Calculated properties

## orthorhombic Co$_3$PtPdNi$_7$ [Pmmm]
PBEsol results
atomic volume: 11.2 A^3/atom

## Pb5Ge6C [Pm]
r²SCAN results
average distance from the Pb site to the atoms in its nearest-neighbour shell: 3.080 Å

## trigonal Ga$_3$AlPAs$_3$ [P3m1], ε$_{biax}$ = +2% in the (10-10) plane, all other strains zero
r2SCAN+D3(BJ) results
electron effective mass m*: 0.08 m_e

## cubic HfPtNi$_4$ [F-43m], [001]–[110] shear strain: +2.25%
PET-OMAD-S (machine-learned potential) results
strain energy per atom: 1.992 meV atom⁻¹
tangential stress: 2.329 GPa